Calculated properties

## amorphous Al2O3 with 7.2 OH per nm², surface Al atom (bonded to 5 O, and to F of the adsorbate; 3.5 Å below the adsorbate-free surface's top heavy atom) beside intact adsorbed ClF3, coverage 0.90 per nm²
r2SCAN ΔSCF on r2SCAN+rVV10 geometries results
remark: its lab check passed, but had no case like this; one small patch, and a learned potential made the glass; the surface is metastable, as it has a lower form; its calibration, in a metal, may not carry over; at best metastable, as a reacted form is lower
core-level Al 2p3/2 binding energy (from the vacuum level of the adsorbate-free surface, calibrated to one measured line): 79.30 eV

## oxygen vacancy with incorporated hydrogen near the interface between amorphous Al$_2$O$_3$ and the amorphous InGaZnO$_4$ beneath it, 6.6 angstroms inside the InGaZnO$_4$ (amorphous) from interface 2
r2SCAN results
remark: one site in one model; a metastable level in HSE06; the glass itself may hold the carrier; the passivant doesn't stay bonded at the defect; includes a wider rearrangement of the stack; the same calculation in HSE06 missed its lab check
transition level above valence band of amorphous InGaZnO4 (+2/+1): 0.78 eV

## Pca2_1 ZrO$_2$ (111) slab in vacuum (3 cation layers), polar axis: c, in-plane lattice: relaxed, areas: as cut, surfaces: bare, face labels: by as-cut polarization
r2SCAN on r2SCAN+rVV10 geometries results
remark: not checked against measurements
energy of the crystal that it was cut from relative to the bulk monoclinic (P21/c) phase: 50.0 meV per cation

## gaseous RhClBr2⁺, quartet, cation of: dibromochlororhodium
r2SCAN-D4//ωB97X-D3(BJ) results
remark: a ground state's spin is unsure; the ion may have a lower form
electronic energy of the doublet relative to the quartet: 0.31 eV

## gaseous NF3, name: nitrogen trifluoride
r2SCAN-D4//ωB97X-D3(BJ) results
remark: this method's mean absolute error is over its lab check's limit
vertical ionization energy: 13.14 eV

## cubic BAs, interstitial N atom, +1 charge state, 1 × 10²⁰ defects per cm³, at 300 K within the relaxation time approximation, excluding scattering by free carriers
HSE06 (partly with r2SCAN force constants) + T-matrix and Boltzmann transport results
remark: the same calculation in r2SCAN missed its lab check on dopants that give free carriers; from a small supercell, whose images affect the defect strongly; rough, as an atom is too loosely held to be harmonic
phonon frequency (below which 50% of the heat is carried): 2.9 THz
phonon mean free path (below which 50% of the heat is carried): 170 nm

## cleavage of hydrogen from surface-bound CH$_3$NH$_2$, with CH$_2$NH$_2$ and H both staying adsorbed, on θ-CuAl$_2$(001) terminated by aluminum
harmonic transition-state theory on rev-vdW-DF2 results
remark: this method missed its lab check on barriers
log10 of the forward rate constant in s⁻¹ (200 °C): -2.5
log10 of the forward rate constant in s⁻¹ (300 °C): 0.1
log10 of the forward rate constant in s⁻¹ (400 °C): 1.9
log10 of the backward rate constant in s⁻¹ (300 °C, per site at unit coverages): 2.2
log10 of the reaction probability per collision from the gas (300 °C): -7.3

## cubic Al1 Co1 (Pm-3m), vacancies created by randomly removing Co atoms, 12% of Co sites, equivalent to 6.1 per 100 total lattice sites
r2SCAN on PBEsol geometries results
density of states at the Fermi level: 0.31 states/(eV atom)

## the gas-phase dissociative ionization e⁻ + W(O)H2 → WH2 + O⁺ + 2 e⁻
CCSD(T)//ωB97X-D3(BJ) results
remark: not checked against measurements; some of this molecule's thresholds have a large triples correction
thermochemical threshold energy at 0 K: 21.17 eV

## reaction MoF$_5$(g) + 13/4 SiH$_3$Cl(g) → MoSi$_2$(s) + 5/4 SiF$_4$(g) + 13/4 H$_2$(g) + 13/4 HCl(g)
rev-vdW-DF2 results
remark: this method missed its lab check, putting depositions too far uphill
electronic reaction energy: -5.17 eV
reaction free energy with each gas at 1 bar (200 °C): -6.72 eV
reaction free energy with each gas at 1 bar (300 °C): -7.02 eV
reaction free energy with each gas at 1 bar (400 °C): -7.32 eV

## w-GaN:Gd with Gd at 25% of cation sites, σ = 0, Ga$_{36}$Gd$_{12}$N$_{48}$ SQS (one configuration), lowest path found for P reversal of 48 f.u., no constraint on the path
r2SCAN+rVV10 results
remark: not checked against measurements
switching barrier: 88.8 meV per formula unit

## the gas-phase dissociative electron attachment e⁻ + Pd(allyl)F → PdF + allyl⁻
r2SCAN-D4//ωB97X-D3(BJ) results
remark: not checked against measurements
thermochemical threshold energy at 0 K: 2.67 eV